Computed values

| compound | symmetry | system | theory | remark | result |
|---|---|---|---|---|---|
| Cd3SSe2 | P31m | tellurium dopant on a selenium site (Te_{Se}) (site 2 of 2), 1 out of 12 | r²SCAN | - | substitution energy 0.5 eV |
| BeAs2 | P21/c | neutral As interstitial, 48-atom cell, As-rich | HSE06 | doubtful: it includes the strain energy of another functional's geometry | defect formation energy 2.7 eV |
| Hf3ZrSb2As2 | P3m1 | neutral As interstitial, 32-atom cell, from the pure elements | PBEsol | - | defect formation energy 2.7 eV |
| Zr4FeAg | P4/mcc | (110) surface, 9.2 Å film | AM05 | - | density of states within about 0.2 eV of the Fermi level 1.068 states/eV per atom |
| SSc8Te3 | I4mm | - | v2-sregTM | - | density of states within about 0.4 eV of the Fermi level 0.851 states/eV per atom |
| Br2Cl3Cs2In | Fmm2 | - | PBE0 | doubtful: it relaxed to a cell whose proportions differ from the given one's by over 8% | energy of mixing from Cs2InCl5 and Cs2InBr5 in the I4mm structure -0.191 meV/atom |
| AgI3Pb | Cmc21 | - | PET-OMAD-S+D3(BJ) (machine-learned potential) | - | bulk modulus 18 GPa |
| Rb5ClI4 | Immm | - | PET-OMat-S (machine-learned potential) | - | energy of formation -1.7 eV/atom |
| AlRh2Sc3 | P4/mmm | neutral rhodium on the scandium site (Rh_{Sc}) (next to 4 Al, 4 Rh and 6 Sc), 24-atom host supercell | HISS | - | density of states within about 0.4 eV of the Fermi level 0.331 states/eV per atom |
| Ru4Sn4Sr3 | I-42m | neutral ruthenium vacancy (V_{Ru}), 33-atom host supercell | PBEsol | - | density of states within about 0.4 eV of the Fermi level 0.675 states/eV per atom |
| C14 Laves phase KNa2 | - | neutral sodium self-interstitial (Na_{i}), 36-atom host supercell, K-rich regime | r²SCAN | - | defect formation energy 0.6 eV |
| BaKSb | P63/mmc | calcium dopant on a barium site (Ca_{Ba}), 1 out of 12 | HSE06 | - | calculated widest gap near the Fermi level 0.846 eV; calculated gap between filled and empty levels 0.846 eV |
| Pt4S10Ti | P-3m1 | neutral platinum vacancy (V_{Pt}) (site 1 of 2), 45-atom supercell, referenced to the pure elements | vdW-DF-cx | doubtful: it includes the strain energy of another functional's geometry | defect formation energy 4.5 eV |
| Hg5O4Cl2 | Ibam | neutral Hg vacancy (site 3 of 3), 44-atom cell | PBE0-1/3 | doubtful | calculated widest gap near the Fermi level 2.105 eV |
| beta-aluminum titanate | Cmcm | iron dopant on a titanium site (Fe_{Ti}), 1 out of 6 | HSE06 | - | lattice constant a 3.613 Å; lattice constant b 9.324 Å; lattice constant c 9.548 Å; mean distance from the doped site to its 6 nearest neighbours 1.943 Å; change in volume per atom -0.488 % |
| CaAuZn3 | - | (100) film, about 8 Å thick | PBEsol | doubtful | density of states within about 0.2 eV of the Fermi level 0.485 states/eV per atom |
| Al3As7Ga2In2 | Cm | magnesium dopant on an aluminum site (Mg_{Al}) (site 3 of 3), 1 out of 9 | r²SCAN | - | lattice constant a 7.105 Å; lattice constant b 4.103 Å; lattice constant c 23.69 Å; mean distance from the doped site to its 4 nearest neighbours 2.575 Å; change in volume per atom 0.676 % |
| Cu2GeHgS2Se2(110) surface | Fmm2 | 14.0 Å thick | r²SCAN+D3(BJ)-ATM | - | calculated band gap 0.0 eV |
| Mo2WPt6Cu3 | Cmmm | - | r²SCAN | - | volume 14 Å³/atom |
| IrCuZnGa | I-4m2 | (100) surface, 9.5 Å film | vdW-DF-C09 | - | work function 4.4 eV |
| Mg2MnI6 | P-31m | sheet, 1 layer | PET-OMat-S (machine-learned potential) | doubtful: it includes the strain energy of another functional's geometry | energy of formation -1.0 eV/atom |
| AuPd5(100) surface | C2/m | 11.3 Å thick | HSE12 | - | density of states within about 0.2 eV of the Fermi level 0.925 states/eV per atom |
| AuGaLa6 | C2/m | zinc dopant on a gold site (Zn_{Au}), 1 out of 4 | r²SCAN+SOC | - | density of states within about 0.4 eV of the Fermi level 0.964 states/eV per atom |
| HfNi2Si3 | C2/m | - | PBEsol | - | density of states within about 0.4 eV of the Fermi level 0.350 states/eV per atom |